| formula | symmetry | system | theory | result | experimental value |
|---|---|---|---|---|---|
| 2H-CuO2Sc | - | sheared by +3% between the [11-20] and [1-100] axes | CAM-B3LYP | calculated energy band gap 6.83 eV | unstrained CuO2Sc (phase not stated): optical gap 3.3 eV |
| MoPtPdCu | F-43m | - | DFT-PBEsol | E_form 0.06 eV/atom | - |
| AlIrLiTa | F-43m | - | SCAN+rVV10 | E_form -0.84 eV/atom | - |
| FeO6Sr2Ta | P4/mmm | +3% biaxial strain in (001), no Poisson relaxation | rev-vdW-DF2+U | largest atomic spin magnetic moment 4.290 μ_B | - |
| W4Ir2PtAg | Pmm2 | - | PET-MAD-S 1.6 (machine-learned potential) | volume 15.2 Å³ per atom | - |
| MnOs4Co2Pd | I4/mmm | - | DFT-PBEsol | volume 12.9 Å³ per atom | - |
| nitrogen | C2/m | pressurized to 2 GPa | HSE06+D3 | volume 16.7 Å³ per atom | - |
| La4OSi2 | I4/mmm | - | DFT-PBEsol | E_form -1.21 eV/atom | - |